| Formula | Space group | System | Method | Result |
|---|---|---|---|---|
| ScSn2TaO6 | Fm-3m | - | HSE | calculated smallest direct gap 2.767 eV; hole mass (harmonic mean over directions) 0.395 m_e |
| Pb5ZnSe6 | C2/m | - | HSE | calculated smallest direct gap 1.404 eV |
| Cu2CdSiS3Te | Cm | - | HSE | calculated smallest direct gap 1.854 eV; hole mass (harmonic mean over directions) 0.723 m_e |
| Nb4Ir4Ga2BiSb | I-4 | +6.75% shear strain between [110] and [001] | r2SCANh+SOC | calculated smallest direct gap 1.079 eV |